We ran RPBE on rescaled rev-vdW-DF2 geometries on O out-diffusion at the Nb(110) surface (oxygen at 1.6 atoms per nm², moving from its lowest energy minimum at depths of 2.15 to 4.3 Å to its lowest at depths up to 2.15 Å) and found that its overall energy barrier without zero-point correction is 1.38 eV.

When the formation of solid platinum from PtF6(g) and 3 H2(g) with release of 6 HF(g) is calculated with r2SCAN+rVV10//rev-vdW-DF2 (remark: this method missed its lab check, putting depositions too far uphill), the electronic reaction energy ΔE_r is -8.78 eV, the ΔG_rxn (200 °C, each gas at 1 bar) is -9.91 eV, the ΔG_rxn (300 °C, each gas at 1 bar) is -10.22 eV and the ΔG_rxn (400 °C, each gas at 1 bar) is -10.53 eV.

When the reaction La* + THF(g) → La(THF)* at a top La atom (originally bonded to 8 Cl) on LaCl3(10-10) (1.96 nm² cell) is calculated with RPBE//r2SCAN+rVV10 (remark: not checked against measurements), the reaction energy of the ligand's uptake is -0.31 eV.

When an isolated pair of neutral Na and Ga atoms (lowest electronic state found, relative to the separate atoms) is calculated with scalar-relativistic LDA (remark: not checked against measurements), the interaction energy at a separation of 0.45 Å is 921.0 eV, the interaction energy at a separation of 0.5 Å is 677.4 eV, the interaction energy at a separation of 0.6 Å is 391.7 eV, the interaction energy at a separation of 0.7 Å is 240.1 eV, the interaction energy at a separation of 0.8 Å is 144.3 eV and the interaction energy at a separation of 0.9 Å is 86.77 eV.

When a surface Mo atom (bonded to 10 Mo, and to F of the adsorbate; level with the adsorbate-free surface's top heavy atom; one of 3 alike) beside adsorbed atomic F on adsorbate-free Mo(110) (adsorption density 0.89 nm⁻²) is calculated with r2SCAN on r2SCAN+rVV10 geometries, the ground-state Bader charge of Mo is 0.13 e and the Bader atomic charge q(Mo) in the core-hole final state, hole charge counted is -0.27 e.

We ran harmonic transition-state theory on RPBE//rev-vdW-DF2 on bond scission in SiClOCH(CH3)2* giving CH3CH(CH3)O* and SiCl* on C49-TiSi2(021) terminated by Si atoms (lattice constants a < c < b) and found that its log10 k_f(200 °C) in s⁻¹ is 6.0, its log10 k_f(300 °C) in s⁻¹ is 7.1, its log10 k_f(400 °C) in s⁻¹ is 7.9 and its log10 of the reverse rate constant in s⁻¹ at 300 °C, per site at unit coverages is 3.5.

When the gas-phase reaction B(OMe)3 + H2O → B(OH)(OMe)2 + MeOH is calculated with PBE0-D3(BJ) (remark: not checked against measurements), the ΔH_rxn at 298 K is 3.9 kJ mol⁻¹ and the ΔrS(298 K, 1 bar) is 22 J/(mol K).

When the gas-phase reaction Sn(NEtMe)4 + H2S → Sn(NEtMe)3(SH) + HNEtMe is calculated with PBE0-D3(BJ) (remark: not checked against measurements), the ΔH_rxn at 298 K is -72.8 kJ mol⁻¹ and the ΔrS(298 K, 1 bar) is 34 J/(mol K).